Calculated properties

Within r2SCAN+rVV10, the reaction N-H* + MoCl5 → N-MoCl4* + HCl on amorphous Si3N4 with 4.3 NH2 and 4.3 NH per nm² (1.16 nm² cell) (remark: not checked against measurements; its edge-sharing tetrahedra may be unusually reactive; one patch of a glass that a learned potential made; the adsorbed by-product has given its proton to another atom; the slab has a lower form) is found to have a ΔE_rxn (separated reactants → adsorbed products) of -1.06 eV and an energy of desorption of the volatile product of 0.42 eV.
Within r²SCAN, wurtzite-type AlN with La substituting 16.7% of the cations in c-axis-oriented columns (σ = 0, Al40La8N48 supercell) is found to have a κ⊥ (static, perpendicular to c, fixed strain) of 11.55 and a clamped static relative permittivity along the c axis of 12.08.
Within GGA-PBEsol, the 8-formula-unit CaTiO3 perovskite supercell with 6 Sn substituted for Ti (single-domain crystal at 0 K modeled by one zero-stress SQS, strain held fixed, space group P21, pseudocubic lattice constants a ≤ b ≤ c) (remark: the same calculation in r2SCAN+rVV10 missed its lab check; r2SCAN+rVV10 overestimates undoped CaTiO3's permittivity) is found to have a mean zero-frequency dielectric permittivity ε(0) of 23.6, a static dielectric tensor component εaa of 21.0, a static dielectric constant along b of 28.4 and a static dielectric tensor component εcc of 21.4.
H2O⁺ → H⁺ + OH in the gas phase was studied in ωB97M-V//ωB97X-D3(BJ) (remark: not checked against measurements), where its 0 K dissociation energy equals 5.97 eV.